Calculated properties

| compound | space group | theory | remark | longitudinal speed of sound in a polycrystal [km/s] | transverse speed of sound in a polycrystal [km/s] | elastic Debye temperature [K] |
|---|---|---|---|---|---|---|
| Ti₄NbVSi₄ | P4/m, tetragonal | GGA-PBEsol | - | 7.886 | 4.678 | 630.9 |
| Fr2LuAgBr6 | Fm-3m | PET-MAD-S 1.6 (machine-learned potential) | - | 2.562 | 1.346 | 136.7 |
| ordered Hf₀.₅Ti₁.₅C | Pm, monoclinic | GGA-PBEsol | - | 5.957 | 3.380 | 468.0 |
| Pt2CuAl | I4/mmm | GGA-PBEsol | - | 4.757 | 2.369 | 331.4 |
| Pt₄InGa₃Ge₄ | P4̄3m, cubic | MACE-MPA-0 (machine-learned potential) | - | 3.506 | 1.440 | 182.5 |
| ordered SiTe₁.₅S₀.₅ | C2, monoclinic | r²SCAN | - | 3.007 | 1.804 | 187.9 |
| Y3InO | Pm-3m | MACE-MPA-0 (machine-learned potential) | - | 4.746 | 2.807 | 328.3 |
| MgPtSn | F4̄3m, cubic | PET-OMAD-S (machine-learned potential) | - | 3.841 | 1.803 | 220.3 |
| Ba₃As₅PN₈O₆ | P1, triclinic | GGA-PBEsol | doubtful: the cell isn't fully relaxed | 4.895 | 2.717 | 370.2 |
| Al3Sb2As | Cm | GGA-PBEsol | - | 4.949 | 2.777 | 306.8 |
| Al₂Ga₂AsSb₃ | Pmm2, orthorhombic | PET-MAD-S 1.6 (machine-learned potential) | - | 4.456 | 2.542 | 278.6 |
| V5MoNi2 | P-4m2 | GGA-PBEsol | - | 6.836 | 3.625 | 518.6 |